Computed values

Calculations on trigonal TiW2(0001) surface in P-3m1, #164 (film 16.5 angstroms in thickness) with LDA (remark: doubtful: it includes the strain energy of another functional's geometry) yield a specific surface energy of 4.25 J/m².

With PW91, we obtain for hexagonal Pb3Sn(0001) surface in P6_3/mmc, #194 (film 14.1 angstroms in thickness) (remark: doubtful: it includes the strain energy of another functional's geometry) a specific surface energy of 0.30 J/m².